crystal & symmetry & case & method & result \\
\hline
rhombohedral AlInO3 & R3c & under biaxial strain of +2.25% in the (0001) plane & PBEsol & strain energy per atom 13.84 meV per atom; mean in-plane normal stress in the tension-positive convention 9.681 GPa \\
half-Heusler TiNiSb & - & lattice fixed to that of NiMnSb & PW91 & theoretical bandgap energy 0.00 eV \\